{"formula": "glassy La0.44Zr0.35Al0.21O1.675", "xc": "r2SCAN+rVV10", "remark": "a learned potential made the glass", "density [g/cm³]": 5.470, "Young's modulus [GPa]": 107, "mean coordination of the cations": 6.19, "mean bond length [Å]": 2.259, "formation energy [eV/atom]": -3.64}